Calculated properties

- Al2 As3 Ga4 P3 (P3m1), Ge substituting for P (Ge_P) (site 3 of 3), 1 in every 9 substituted: rSCAN (remark: doubtful: it includes the strain energy of another functional's geometry) substitution energy E_sub 1.90 eV
- InGa2N3 (P63mc), Pb substituting for In, 1 in 6: MACE-MPA-0 (machine-learned potential) substitution energy E_sub 1.94 eV
- Ge1 Pd2 Pt2 Si3 (Pm), Al substituting for Ge (Al_Ge), 1 in every 4 substituted: DFT (PBEsol) substitution energy E_sub -0.97 eV
- Sb4SeSTe4 (P1), As substituting for Te (site 1 of 4), 1 in 12: DFT (r2SCAN) substitution energy E_sub 0.57 eV
- ScGaN2 (R-3m), Zn substituting for Ga, under +1% of biaxial strain in the (0001) plane ({111} on the underlying cubic axes), 1 in 7: WC (remark: doubtful: it includes the strain energy of another functional's geometry) substitution energy E_sub 1.24 eV
- TaNbS3Se (P3m1), Sc substituting for Ta, 1 in 4: PET-OMat-S (machine-learned potential) (remark: doubtful: it includes the strain energy of another functional's geometry) substitution energy E_sub -0.41 eV
- Cl4 K2 Pd1 (P4/mmm), Na substituting for K (Na_K), 1 in every 8 substituted: MACE-MPA-0 (machine-learned potential) substitution energy E_sub 0.61 eV
- Al1 Ga2 In2 Sb5 (Cm), Hg substituting for In (Hg_In) (site 2 of 2), 1 in every 6 substituted: DFT (PBE) substitution energy E_sub 0.67 eV
- Hg3 Zr1 (Pm-3m), Zn substituting for Zr (Zn_Zr), 1 in every 8 substituted: DFT (PBEsol) substitution energy E_sub 1.56 eV
- FeSi-type RuSi (P213), Ga substituting for Si, 1 in 16: revTPSS (remark: doubtful: it includes the strain energy of another functional's geometry) substitution energy E_sub 0.81 eV
- S3 Se5 Sn2 Zr2 (P1), Br substituting for Se (Br_Se) (site 4 of 5), 1 in every 10 substituted: PET-MAD-S 1.6+D3(BJ) (machine-learned potential) substitution energy E_sub -0.66 eV
- Ba1 O6 Sr1 Ti2 (Amm2), N substituting for O (N_O) (site 1 of 4), 1 in every 18 substituted: DFT (PBE) (remark: doubtful: it includes the strain energy of another functional's geometry) substitution energy E_sub 4.87 eV
- ordered CsCl0.5Br0.5 (R-3m), S substituting for Br (S_Br), 1 in every 7 substituted: DFT (PBE) substitution energy E_sub 3.13 eV
- FeB-type TiSi (Pnma), As substituting for Si (As_Si), 1 in every 16 substituted: DFT (r2SCAN) (remark: doubtful: it includes the strain energy of another functional's geometry) substitution energy E_sub 0.25 eV
- ordered InP0.5As0.5 (P3m1), Ge substituting for In (Ge_In) (next to 3 As and 1 P), 1 in every 18 substituted: DFT-LDA (remark: doubtful: it includes the strain energy of another functional's geometry) substitution energy E_sub 0.77 eV
- N3 Nb2 Ta1 (P-6m2), P substituting for N (P_N) (next to 6 Nb), 1 in every 12 substituted: SevenNet-0 (machine-learned potential) substitution energy E_sub 2.63 eV
- In4PAs2Sb (P3m1), Se substituting for P, 1 in 4: DFT (r2SCAN) (remark: doubtful) substitution energy E_sub -0.10 eV
- Al3 Cu1 (C2/m), Sn substituting for Al (Sn_Al) (next to 9 Al and 3 Cu), 1 in every 27 substituted: DFT (PBEsol) (remark: doubtful) substitution energy E_sub 0.78 eV
- fluorite-type NiSi2, In substituting for Si (In_Si), 1 in every 16 substituted: DFT (PBEsol) substitution energy E_sub 1.09 eV
- ThNi2Ge2 (I4/mmm), Sb substituting for Ge, under +0.75% of biaxial strain in the (001) plane (on the ordered crystal's own axes), 1 in 10: PET-OMat-S (machine-learned potential) substitution energy E_sub 0.24 eV
- ordered Ge0.4Si0.6 (C2/m), Ga substituting for Ge (Ga_Ge) (next to 1 Ge and 3 Si), 1 in every 12 substituted: SevenNet-l3i5 (machine-learned potential) substitution energy E_sub 0.13 eV
- Al2 Ga1 In1 Sb4 (P1), Cd substituting for In (Cd_In), 1 in every 4 substituted: DFT-LDA (remark: doubtful: it includes the strain energy of another functional's geometry) substitution energy E_sub 0.52 eV
- Nb2AsP (P1), Mo substituting for Nb (site 2 of 4), 1 in 12: DFT (r2SCAN) substitution energy E_sub 1.02 eV
- ordered Sn0.2Si0.8C (P3m1), Ga substituting for Si (Ga_Si) (site 3 of 4), 1 in every 12 substituted: optB88-vdW (remark: doubtful: it includes the strain energy of another functional's geometry) substitution energy E_sub 1.92 eV
- corundum-type In2O3, Sn substituting for In (Sn_In), 1 in every 16 substituted: r2SCAN+rVV10 substitution energy E_sub 0.64 eV
- Al3 Cu1 Ni1 Pt1 (R3m), Fe substituting for Ni (Fe_Ni), 1 in every 4 substituted: r2SCAN+rVV10 substitution energy E_sub 0.24 eV
- C1 Si1 (R-3m), P substituting for Si (P_Si), 1 in every 14 substituted: r2SCAN+D3(BJ) (remark: doubtful: it includes the strain energy of another functional's geometry) substitution energy E_sub 0.92 eV
- Hf2ZrCN2 (I4/mmm), Ti substituting for Zr, 1 in 5: DFT (PBEsol) substitution energy E_sub 0.12 eV
- Al4 As1 P2 Sb1 (Pm), Sn substituting for As (Sn_As), 1 in every 4 substituted: SevenNet-0 (machine-learned potential) substitution energy E_sub 1.62 eV
- S1 Se1 W1 (P-6m2), Mo substituting for W (Mo_W) (next to 6 S), 1 in every 8 substituted: PBE+D3(BJ) substitution energy E_sub -0.20 eV
- Mo1 S3 Te1 W1 (P-6m2), As substituting for S (As_S) (site 1 of 3), 1 in every 18 substituted: PET-OMat-S (machine-learned potential) (remark: doubtful: it includes the strain energy of another functional's geometry) substitution energy E_sub 1.50 eV
- cubic La2O3 (Ia-3), Ba substituting for La (Ba_La) (site 2 of 2), 1 in every 16 substituted: SevenNet-0 (machine-learned potential) substitution energy E_sub 3.31 eV